Simulation summary

clean C54 TiSi₂(001) surface, surface Ti atom (bonded to H and 8 Si, and to C and Al of the adsorbate; 0.1 Å above the adsorbate-free surface's top heavy atom) beside intact adsorbed AlMe3, coverage = 0.64/nm2 | r2SCAN+rVV10 (remark: the thin slab distorts; the surface is metastable, as it has a lower form; a bond of the surface opens) | r(Ti-H) 2.12 Å | minimum Ti–Si bond length 2.52 Å | longest Ti–Si bond length 3.00 Å | Ti–C bond length to the adsorbate 2.55 Å | Ti–Al bond length to the adsorbate 3.00 Å